{"compound": "bare GaAs(111)A-(2×2)", "system": "reaction PH2C(CH3)3(g) → PHC(CH3)3* + H* (dissociative adsorption; PHC(CH3)3 goes to the Ga atom and H to the As atom) at two bonded surface atoms (bare Ga and bare As), surface supercell of 1.66 nm²", "method": "r2SCAN+rVV10", "net charge of the reacting Ga atom from Bader analysis of the transition state [e]": 0.71, "net charge of the reacting As atom from Bader analysis of the transition state [e]": -0.55, "net charge of the reacting P atom from Bader analysis of the transition state [e]": 0.71, "net charge of the reacting H atom from Bader analysis of the transition state [e]": 0.02}
{"compound": "bare (110)-oriented GaSb substrate", "system": "etch step *SbH + HCl(g) → Cl (on 1 Ga) + *SbH-H (HCl splitting its H-Cl bond; once the site has reacted with 1 HCl), in-plane cell area of 1.58 nm²", "method": "r2SCAN+rVV10", "remark": "charges from the smooth valence density", "Bader charge QB (reacting Ga, TS) [e]": 0.57, "Bader charge QB (reacting Sb, TS) [e]": 0.09, "Bader charge QB (reacting Cl, TS) [e]": -0.50, "Bader charge QB (reacting H, TS) [e]": 0.06}